Simulation summary

Formula	Symmetry	Case	measured	Theory	Remark	Result
Se4SnZr	P21/m	2D slab, 2-layer stack	-	HSE06+D3	-	calculated smallest direct gap 1.668 eV
Pd2In3	P-3m1	(11-20) surface, 4.5 Å film	-	r2SCAN	-	mean distance to the nearest neighbour 2.787 Å; distance between the film's outermost nuclei 2.695 Å; shortest distance between two atoms 2.783 Å
(0001) In3Ir2 surface	P-3m1	22.0 Å thick film	-	r2SCAN+SOC	-	work function 4.4 eV
C2Cr3Mo2	C2/m	-	-	PBEsol	-	volume 10 Å³/atom
(110) GeSi5VW2 surface	I4mm	4.5 Å thick film	-	LDA	-	density of states within about 0.2 eV of the Fermi level 0.634 states/eV per atom
Ag5O6Pb2	P-31m	Cd_Ag (3-fold site), 1 out of 10	-	r2SCAN	-	substitution energy -1.0 eV
S2Se3TeZn6	P-4m2	neutral Va_S, supercell of 24 atoms	-	r2SCAN0+SOC	-	calculated widest gap near the Fermi level 2.939 eV; calculated gap between filled and empty levels 2.939 eV
BaPPd	-	(11-20) surface slab, approximately 8 Å thick, indexed in the ordered unit cell, with Ca on the outermost Ba sites	-	HISS	-	calculated band gap 0.2 eV
(11-20) FePd3 surface	R-3m	8.2 Å thick film	bulk FePd3 (Pm-3m): band gap 0 eV (a metal, no gap)	HSE06	-	calculated band gap 0.0 eV
Mo3ReS6Te2	Pmm2	neutral S vacancy (site 3 of 3), 24-atom cell, from the pure elements	-	rVV10	-	formation energy 3.2 eV
AsCdPSn	P1	Bi_P, 1 out of 10	-	MS1	doubtful: it includes the strain energy of another functional's geometry	substitution energy 0.6 eV
wurtz-stannite CdCu2S4Si	-	As_S (site 1 of 3), 1 out of 16	-	LDA	doubtful	net spin moment of the cell 0.246 μB; largest spin moment on one atom 0.036 μB
(001) CaCu4P2 surface	P42/mnm	9.4 Å thick film	-	SOGGA	-	work function 4.1 eV
Co6Ge2Sc3U	P3m1	Si_Ge (site 1 of 2), Si doping level: 16.7%	-	PBEsol	-	density of states within about 0.4 eV of the Fermi level 1.110 states/eV per atom
(010) AlCaNi surface	Pbcm	7.5 Å thick film	-	HSE06	-	density of states within about 0.2 eV of the Fermi level 0.324 states/eV per atom
PdRhTi4	P4/mmm	neutral Va_Rh, supercell of 54 atoms	-	vdW-DF2	-	density of states within about 0.4 eV of the Fermi level 0.784 states/eV per atom